- gas-phase reaction Hf(NMe2)3(SMe) → Hf(NMe2)3 + SMe: PBE0-D3(BJ) Hf-S bond length to the leaving ligand in the reactant 2.468 angstrom, overall Wiberg-Mayer bond order between the leaving ligand and the rest of the complex 0.89, relaxed force constant of the breaking bond 169 N/m, q$_{Bader}$(leaving ligand) in the reactant -0.64 e, D$_{e}$ (frozen fragment geometries) 404 kJ mol⁻¹